Computed values

Compound & Symmetry & System & Method & Remark & Result \\
\hline
gas-phase proton-transfer reaction RhH(CO)$_4$ + CH$_3$OH → Rh(CH$_3$O)(CO)$_4$ + H$_2$ & - & - & PBE0-D3(BJ)//ωB97X-D3(BJ) & the same calculation in ωB97M-V missed its lab check on transition metals' reaction enthalpies & ΔH$_{rxn}$ at 298 K 109.9 kJ/mol \\
gas-phase proton-transfer reaction ScBr$_3$ + N$_2$H$_4$ → Sc(NH$_2$NH)Br$_2$ + HBr & - & - & collision-limit rate theory on r2SCAN-D4//ωB97X-D3(BJ) & the same calculation in ωB97M-V missed its lab check on rates; no saddle was found, and the real rate may be far lower; the pair may be trapped as a complex; a second search found a slower path, over a saddle & log10 of an upper bound on the high-pressure-limit rate coefficient in cm³ molecule⁻¹ s⁻¹ at 100 °C -12.5; log10 of an upper bound on the high-pressure-limit rate coefficient in cm³ molecule⁻¹ s⁻¹ at 200 °C -11.8; log10 of an upper bound on the high-pressure-limit rate coefficient in cm³ molecule⁻¹ s⁻¹ at 300 °C -11.4; log10 of an upper bound on the high-pressure-limit rate coefficient in cm³ molecule⁻¹ s⁻¹ at 400 °C -11.1 \\
bcc Ta & - & Ni–vacancy pair moving on the Ta sublattice, path: the lowest for long-range travel & DFT (PBEsol) & this method missed its lab check & activation energy for migration under hydrostatic strain, volume change -1.5% 1.442 eV; activation energy for migration under hydrostatic strain, volume change +1.5% 1.347 eV; diffusion barrier with -2% equibiaxial strain applied in the (110) plane (most favourable orientation) 1.374 eV; diffusion barrier with +2% equibiaxial strain applied in the (110) plane (most favourable orientation) 1.269 eV; migration energy at -1% strain under uniaxial stress along [100], most favorable orientation 1.407 eV; migration energy at +1% strain under uniaxial stress along [100], most favorable orientation 1.393 eV \\
an isolated pair of neutral K and Cu atoms & - & lowest electronic state found, head-on collision, by centre-of-mass energy & scalar-relativistic PBE0 & not checked against measurements & classical turning point at 1000 eV 0.507 angstrom; classical turning point at 3000 eV 0.3383 angstrom \\
Ta$_2$Be intermetallic & I4/mcm & at the r2SCAN equilibrium geometry & LAK + Boltzmann transport with a constant mean free path & the same calculation in r2SCAN missed its lab check & ordinary R$_H$ at 295 K (H ∥ a, low-field limit, negative if electron-like) 1.09 ×10⁻¹⁰ m³/C; low-field ordinary R$_H$ (295 K, H ∥ c) 6.61 ×10⁻¹⁰ m³/C; ordinary R$_H$ at 295 K (low-field limit, directional average, negative if electron-like) 2.93 ×10⁻¹⁰ m³/C \\
bixbyite In$_2$O$_3$ & Ia$\bar{3}$ & N-for-O substitution ($\mathrm{N_{O}}$), charge state -1, C1 symmetry & HSE06 at r2SCAN's lattice & - & mean N–In distance (defect N to 4 In neighbours) 2.130 angstrom \\
clean C54-TiSi$_2$(001) surface & - & reaction C5H13O2Si* → C3H7* + C2H6O2Si* at a full inhibitor layer of trimethoxy(propyl)silane (bound by Si(nPr)(OMe)3 → SiC5H13O2* + CH3O*; 1.3 per nm²), 1.57 nm² supercell & transition-state theory on rev-vdW-DF2//r2SCAN+rVV10 & r2SCAN+rVV10 missed its lab check on layers' densities and losses; the slab has a lower form & forward Arrhenius activation energy at 250 °C 1.74 eV; 250 °C rate constant in the forward direction, as log10(k/s⁻¹) -3.6; log10 of the site-normalised forward rate (s⁻¹) at 250 °C, reverse step neglected -3.6 \\
gas-phase reaction La(NEtMe)3 + NH3 → La(NH2)(NEtMe)2 + HNEtMe & - & - & transition-state theory on PBE0-D3(BJ) & not checked against measurements; the saddle lies below the separated products; the reactants first form a complex; the barrier from the reactants' complex may be much higher; at the collision or kT/h limit & log10 of the rate per molecule in s⁻¹ at a co-reactant partial pressure of 100 Pa and 200 °C 7.0 \\